DFT results

1. InGaZnO₄ in the amorphous state, Ga atom (bonded to 5 O; 2.88 Å from the defect) at interstitial H (charge -1; as a hydroxyl; nearest metals Zn at 2.5 Å, Zn at 2.6 Å, In at 2.6 Å, In at 2.8 Å and Ga at 2.9 Å): DFT-r2SCAN (remark: such values missed their lab check; a learned potential made the glass; metals trap two of the electrons, and in HSE06 such forms are almost never as stable as charge +1; includes a lasting rearrangement of the glass) C_Q(⁷¹Ga) -25.1 MHz, quadrupole asymmetry parameter η 0.20